According to transition-state theory on rev-vdW-DF2//r2SCAN+rVV10, W(CO)6 adsorbed on a full inhibitor layer of (dimethylamino)trimethylsilane (bound by SiMe3(NMe2) + H* → SiC3H9* + C2H7N; 2.8 per nm²) on a-SiO$_2$ slab with 4.1 surface OH per nm² (supercell area of 1.45 nm²) (remark: not checked against measurements; one patch of a glass that a learned potential made; the slab has a lower form; with estimated vibrations) has a log10 of the molecular desorption rate constant in s⁻¹ at 150 °C of 12.3.